reaction Rh(EtCp)(chd)(g) + 9/2 CH3CH(CH3)OH(g) → Rh(s) + 9/2 CH3C(CH3)O(g) + 13/2 C2H4(g), chd: 1,3-cyclohexadiene
functional: rev-vdW-DF2
remark: this method missed its lab check, putting depositions too far uphill
ΔE$_{el}$ for the reaction: 4.89 eV
reaction free energy at 200 °C with each gas at 1 bar: -0.64 eV
reaction free energy at 300 °C with each gas at 1 bar: -1.65 eV
reaction free energy at 400 °C with each gas at 1 bar: -2.66 eV

reaction MoO2(acac)2(g) + 4/3 O3(g) → Mo(s) + 10 CO(g) + 7 H2(g), acac: acetylacetonate
functional: RPBE//rev-vdW-DF2
remark: this method missed its lab check, putting depositions too far uphill
ΔE$_{el}$ for the reaction: 3.50 eV
reaction free energy at 200 °C with each gas at 1 bar: -8.50 eV
reaction free energy at 300 °C with each gas at 1 bar: -10.59 eV
reaction free energy at 400 °C with each gas at 1 bar: -12.68 eV